DFT results

DFT (r2SCAN) gives rhombohedral LiLa2Mg3(10-14) surface (space group R-3m) a surface energy σ of 0.86 J/m^2.
DFT (r2SCAN) gives monoclinic Ti5N2(31-1) surface (space group C2/c) a surface energy σ of 2.52 J/m^2.